First-principles data

| formula | symmetry | system | functional | remark | result |
|---|---|---|---|---|---|
| MgCd2Zn3Se6 | Cm | Sb substituting for Cd (site 2 of 2), 1 in 6 | PET-OMat-S (machine-learned potential) | - | substitutional energy 2.14 eV |
| Ag3Cd2BiO6 (silver cadmium bismuth oxide) | No. 12 | point defect S_O (site 2 of 2), 1 in every 18 substituted | r²SCAN | doubtful: the average over energy may be far from the value at the Fermi level itself, and can even change the other way | density of states within about 0.4 eV of the Fermi energy 0.204 states/eV per atom |
| Hf2ZnC (hafnium zinc carbide) | No. 63 | (001)-oriented surface, 6.7 Å thick | vdW-DF3-opt1 | - | workfunction 4.21 eV |
| A15 Cr3Si | - | - | M06-SX | - | density of states within about 0.4 eV of the Fermi energy 0.415 states/eV per atom |
| Ag2NaAsO4 | No. 121 | (100)-oriented surface, 4.9 Å thick | r2SCAN+D3(BJ)-ATM | - | CBM depth below vacuum 3.50 eV |
| BaCaZnAs2 (barium calcium zinc arsenide) | No. 36 | - | PET-MAD-S 1.6 (machine-learned potential) | - | formation energy per atom -1.21 eV/atom |
| Cu2GeSe2Te | No. 44 | (100)-oriented surface, 4.0 Å thick | r²SCAN | - | CBM depth below vacuum 4.20 eV |
| NbRb2O3F | No. 107 | - | SevenNet-0 (machine-learned potential) | - | lowest ω_opt(Γ) (< 0 if imaginary) -113.5 cm^-1 |